Simulation summary

HSE06 run on intermetallic NiAu2Zn (P4/mmm) finished: enthalpy of formation = -0.14 eV atom⁻¹